Computed values

* 2H-MoTe2 [P6_3/mmc, #194], Zn on the Mo site: r2SCAN+rVV10 (remark: this charge state isn't settled) nearest-neighbor Zn-Te distance (charge state +1) 2.68 Å, distance of the Zn atom from the lattice site, charge +1 1.03 Å, nearest-neighbor Zn-Te distance (charge state 0) 2.68 Å, distance of the Zn atom from the lattice site, charge 0 1.06 Å, nearest-neighbor Zn-Te distance (charge state -1) 2.66 Å, distance of the Zn atom from the lattice site, charge -1 0.91 Å